Simulation summary

Crystal; Space group; Case; Theory; Remark; Result; experiment
OPoSr2; P4/nmm; V_O^0 defect, 32 atoms/cell; r²SCAN; -; "mean outward relaxation of the nearest neighbours around the defect 0.121 angstrom; largest displacement of a host atom 0.162 angstrom"; -
La3P2S; P-3m1; (11-20) surface plane, slab thickness = 6.3 Å; HSE06; -; calculated band gap 0.00 eV; -
Cu2MnRh5; I4/mmm; V_Mn^0 defect, 32 atoms/cell; r²SCAN; -; "mean outward relaxation of the nearest neighbours around the defect -0.043 angstrom; largest displacement of a host atom 0.048 angstrom"; -
BNi2Rh4Ti2; I4/mmm; Ti-site vanadium, 1 out of 8; r²SCAN+rVV10+SOC; -; average DOS within approximately ±0.4 eV of the Fermi level 0.550 states/eV per atom; -
LiLa2FeO6; R-3; P substituting for Li, 1 in 4; r²SCAN+rVV10; "not the ground state; doubtful: the run may have ended in a false, metastable or unconverged electronic or spin state"; "calculated largest Eg near the Fermi energy 1.472 eV; calculated HOMO-LUMO energy gap ΔEHL 0.000 eV"; -
KNa2Sb; Fm-3m; (110) surface plane, slab thickness = 5.4 Å; LDA (VWN); -; calculated smallest direct gap 0.359 eV; KNa2Sb (cubic, Fm-3m): band gap 1.0 eV (p-type photocathode)
Rh3Ti2; I4/mmm; (001) surface plane, slab thickness = 7.5 Å; r²SCAN+rVV10; -; WF 4.46 eV; -
MoZr5; P4/mmm; Ta_Zr defect (next to 4 Mo and 9 Zr), 1 out of 20; r²SCAN; -; average DOS within approximately ±0.4 eV of the Fermi level 1.381 states/eV per atom; -
Al4CdSSb4; R3m; -; SevenNet-0 (machine-learned potential); -; formation enthalpy -0.30 eV per atom; -
PtCo3Al4; Im-3m; -; HSE12s; -; net magnetic moment μ 0.46 μB per atom; -
Cd2Hg4S5Se; P1; -; Stillinger-Weber (force field); -; bulk modulus B 64 GPa; -
AsNa2Tl; P21/m; Pb_Na defect (next to 4 As, 5 Na and 3 Tl), 1 out of 24; HSE06; doubtful: it includes the strain energy of another functional's geometry; substitution energy 1.16 eV; -
aluminum; R-3m; (11-20) surface plane, slab thickness = 11.4 Å; HISS; doubtful; average DOS within approximately ±0.2 eV of the Fermi level 0.318 states/eV per atom; -
CrFe4Ir4; I4/mmm; -; PBEsol; doubtful: two programs disagree under PBEsol; net magnetic moment μ 0.67 μB per atom; -
Ti2Co2Pd; P4/mbm; (101) surface, 9.3 Å film; r²SCAN; -; "mean nearest-neighbour distance 2.393 angstrom; film thickness t from the outermost nuclear positions 8.629 angstrom; minimum nearest-neighbour distance 2.231 angstrom"; -
Cu3Ga2Sc; P63/mmc; -; r²SCAN+SOC; -; average DOS within approximately ±0.4 eV of the Fermi level 0.345 states/eV per atom; -
PdAu3Cu2In3; P-62m; neutral Cu interstitial, 27-atom cell; N12; -; average DOS within approximately ±0.4 eV of the Fermi level 0.326 states/eV per atom; -
Sc3CoCu2; Cmmm; W substituting for Sc (8-fold site), 16.7% W; HSE06; doubtful; "average DOS within approximately ±0.4 eV of the Fermi level 0.427 states/eV per atom; DOS spin polarization near EF 7.90 %; total magnetic moment per cell 1.761 μB; maximum atom-resolved spin moment 1.753 μB"; -
AlCuTi; P-6m2; -; PBEsol; -; elastic Debye temperature θD 519.0 K; -
Al2RuTi; F-43m; Ru_Al^0 defect (next to 4 Al and 4 Ru), 32 atoms/cell; LDA; doubtful: a missing or small moment may come from starting with too little spin, or none; calculated largest Eg near the Fermi energy 0.354 eV; -
AgCu6; Immm; (110) surface plane, slab thickness = 8.4 Å; HSE06; -; calculated band gap 0.00 eV; -
Hf3Zr3TiN8; R-3m; neutral N vacancy (6-fold site), 60-atom cell; MS0; doubtful; average DOS within approximately ±0.4 eV of the Fermi level 0.202 states/eV per atom; -
Br2CsF2Rb; Cmcm; -; HSE06; -; calculated band gap 3.85 eV; -
Ag2GeIn2O6; C2/m; (010) surface plane, slab thickness = 9.5 Å; r²SCAN+D3(BJ)-ATM; -; surface energy σ 1.27 J m⁻²; -
MgS4SeZn4; Imm2; (100) surface plane, slab thickness = 3.9 Å; BEEF-vdW; -; CBM depth below vacuum 3.59 eV; -
Mg2Sc2Co; I4/mmm; (110) surface, 8.8 Å film; r²SCAN; -; WF 3.56 eV; -
molybdenum mononitride; P3m1; Br_N defect, 1 out of 18; r²SCAN; -; "a-axis length 2.903 angstrom; unit-cell edge length c 2.881 angstrom; average nearest-neighbor distance at the 6-coordinate dopant site 2.431 angstrom; ΔV_atom/V_atom 4.340 %"; -
Ba2CrNbO6; Fm-3m; -; PBEsol; not the ground state; maximum atom-resolved spin moment 2.388 μB; -
Sn2SrZn; P21/m; -; PET-MAD-S 1.6 (machine-learned potential); -; atomic volume 27.4 Å³/atom; -
HfMo2Si4Zr3; Amm2; -; PBEsol; -; formation enthalpy -0.86 eV per atom; -
8H-ZnS; P63mc; -; r²SCANh; -; "calculated largest Eg near the Fermi energy 3.400 eV; calculated HOMO-LUMO energy gap ΔEHL 3.400 eV"; band gap 3.83 eV (8H)
BiInMg14; P4/mmm; In_Mg^0 defect (site 3 of 5), supercell size: 32 atoms, reference: pure elements; SOGGA; -; energy of formation 0.01 eV; -